glassy GeSe2, one HCl molecule, at the limiting aperture of a single model cell, centered 1.99 Å from the closest atom of the undeformed glass, with a nearest contact of 2.02 Å from diffusant H to network Se / transition-state theory on r2SCAN+rVV10 (remark: not checked against measurements; a learned potential made the glass; a lower path may be missing; uncertain by an order of magnitude or more; a real film may be far more permeable) / log10 of the permeability in mol/(m s Pa) (that cell's, dilute gas, 200 °C): -20.8 / log10 of the permeability in mol/(m s Pa) (that cell's, dilute gas, 400 °C): -19.1